Calculated properties

DFT (r2SCAN) predicts that P in fcc Rh at the Σ = 11 symmetric tilt boundary, GB plane (113), rotation axis [1-10] (A = 0.84 nm² per solute) (remark: only its sign was checked against measurements) has a Rice-Wang change in the work of separation per solute atom (negative if embrittling) (solute at its most stable site on either fracture surface) of -1.74 eV and a change in the work of separation per area (solute at its most stable site on either fracture surface) of -0.33 J/m².
DFT (PBEsol) gives Ni at the Cu/TaN coincidence phase boundary, (111) plane of Cu against the N-terminated (0001) plane of WC-type TaN (1 solute per 0.66 nm², 4:3 surface unit cell match, twist angle 30°, TaN strain -0.6% and -0.6%) (remark: the same calculation in r2SCAN missed its lab check; an idealized interface, with no sites tried inside the TaN; the fracture surfaces are metastable) a Rice-Wang change in the work of separation per solute atom (negative if embrittling) (solute on the Cu fracture surface) of 0.20 eV.
DFT (PBEsol) gives Zr-doped Σ13 (320)[001] symmetric tilt grain boundary in fcc Cu (A = 0.69 nm² per solute) (remark: only its sign in r2SCAN was checked against measurements) a Rice-Wang change in the work of separation per solute atom (negative if embrittling) (solute at its most stable site on either fracture surface) of 0.87 eV.
RPBE gives the Mo (bcc) grain boundary (Σ3, twist, (110) plane) with Ag solute (A = 0.84 nm² per solute) (remark: only its sign in r2SCAN was checked against measurements) a Rice-Wang change in the work of separation per solute atom (negative if embrittling) (solute at its most stable site on either fracture surface) of -1.80 eV.
RPBE gives Sn at the Cu(111)/Al-terminated wurtzite AlN(0001) coincidence interface (1 solute per 0.72 nm², 13:9 surface unit cell match, twist angle 13.9°, AlN strain -2.2% and -2.2%) (remark: the same calculation in r2SCAN missed its lab check; an idealized interface, with no sites tried inside the AlN; the conductor would break within itself first; includes a transfer of charge that parted faces wouldn't have) a Rice-Wang change in the work of separation per solute atom (negative if embrittling) (solute on the AlN fracture surface) of -1.25 eV.
DFT (PBEsol) gives palladium impurity at the (10-12)[1-210] symmetric tilt boundary in hexagonal close-packed ruthenium (A = 0.69 nm² per solute) (remark: only its sign in r2SCAN was checked against measurements) a Rice-Wang change in the work of separation per solute atom (negative if embrittling) (solute at its most stable site on either fracture surface) of -0.89 eV.
RPBE predicts that H sitting interstitially at the (113) twin boundary in TiSi2 (C54 structure) (0.72 nm² of boundary area per solute atom, cell axes in order of increasing length a, b, c) (remark: not checked against measurements; the fracture surfaces are metastable) has a Rice-Wang change in the work of separation per solute atom (negative if embrittling) (solute at its most stable site on either fracture surface) of -0.74 eV.
RPBE predicts that Ta at the Ir/TiN coincidence phase boundary with (111) planes facing each other and Ti-terminated TiN (1 solute per 1.02 nm², 16:13 surface unit cell match, twist angle 13.9°, TiN strain 0.8% and 0.8%) (remark: the same calculation in r2SCAN missed its lab check; an idealized interface, with no sites tried inside the TiN; the conductor would break within itself first) has a Rice-Wang change in the work of separation per solute atom (negative if embrittling) (solute on the TiN fracture surface) of 4.12 eV.